DFT results

tetragonal Be12Co intermetallic (space group I4/mmm, No. 139), (001) biaxial strain, ε = -1.5% by WC → cell volume per atom 7.6 Å^3/atom
PbCaZr2O6 (space group I-42m) by PBE → cell volume per atom 13.9 Å^3/atom